{"compound": "Dy4O5S", "space_group": "P2/m", "method": "the Wannier-Mott model (on r²SCAN's masses and permittivity)", "remark": "by the Wannier-Mott model; 4f levels left out", "theoretical binding energy of the exciton that the optical gap counts [eV]": 0.27}
{"compound": "FeSn(BO3)2", "space_group": "R-3", "method": "r2SCAN", "volume [Å³/atom]": 9.8}
{"compound": "Cs2Tl2Pb", "space_group": "C2/c", "method": "r2SCAN", "density [g/cm³]": 6.39, "energy above competing phases [meV/atom]": 31, "cohesive energy [eV/atom]": 1.91, "states at Fermi level [per eV per atom]": 0.24}
{"compound": "Cd2AuAlS4", "space_group": "I-42m", "system": "(101) facet", "method": "r2SCAN", "ionization energy [eV]": 5.96}
{"compound": "Ru3GaGe2", "space_group": "Cmmm", "method": "r2SCAN", "shear modulus [GPa]": 76, "Young's modulus [GPa]": 206}
{"compound": "YPdSb", "space_group": "Pnma", "method": "r²SCAN+rVV10", "net magnetic moment [μB/atom]": 0.00}
{"compound": "Ba6Mo5O20(AsO4)", "space_group": "P-1", "system": "(001) facet", "method": "the study of adsorption in HSE06+D4 (starting from r²SCAN's structures)", "adsorption energy of H2O by HSE06+D4 [eV]": -0.79}
{"compound": "Fe14CoAl", "space_group": "Cmmm", "method": "r2SCAN", "largest atomic moment [μB]": 2.83, "magnetisation [T]": 2.37, "size of the spin polarisation at Fermi level [%]": 37, "lead of parallel spins over the best other order [meV per magnetic atom]": 95}
{"compound": "Ta6In3C4", "space_group": "P-6m2", "system": "(0001) facet, slab: large", "method": "RPBE", "adsorption energy of CO by RPBE [eV]": -0.01}
{"compound": "K2MgPd3S2", "space_group": "P-3m1", "method": "r2SCAN", "density [g/cm³]": 3.88, "energy above competing phases [meV/atom]": 220, "cohesive energy [eV/atom]": 3.43}
{"compound": "Na3GaSiO5", "space_group": "Pna2_1", "system": "gap: HSE06, wavelength: 589, thickness: 500", "method": "r²SCAN with independent particles and HSE06's gap", "spread of the onset of absorption between polarisations [eV]": 0.30, "absorption coefficient at 589 nm [per μm]": 0.00, "limiting solar efficiency of a film 500 nm thick [%]": 0.0, "electronic permittivity by independent particles": 2.51, "Abbe number": 49.0}
{"compound": "Ba3SiTe5", "space_group": "Pna2_1", "method": "r2SCAN", "density [g/cm³]": 5.01, "energy above competing phases [meV/atom]": 36, "cohesive energy [eV/atom]": 3.89}